At the r2SCAN+rVV10 level, C<sub>7</sub>H<sub>4</sub>Cl<sub>5</sub>FOTi (P2<sub>1</sub>/c) shows an E<sub>f</sub> of -0.75 eV per atom.